Computed values

## AgCuIn4Sb2Se4 in C222, no. 21
r2SCAN meta-GGA results
formation energy referenced to the I-4m2 phases of CuIn2SbSe2 and AgIn2SbSe2: -3.248 meV atom⁻¹